Calculated properties

Compound, Case, Method, Remark, ΔHr at 298 K [eV]
reaction Co(acac)2(g) + 2 SiH3CH3(g) → CoSi2(s) + 8/5 CH2CCCCH2(g) + 4 CO(g) + 49/5 H2(g), acac: acetylacetonate, ωB97M-V with measured sublimation enthalpies and rev-vdW-DF2's formation energy of the solid, this method missed its lab check, 10.65
reaction Ir(CH2CHCH2)(CO)3(g) + 17/4 O2(g) → Ir(s) + 3 CO2(g) + 3 CO(g) + 5/2 H2O(g), -, CCSD(T) with measured sublimation enthalpies, -, -17.86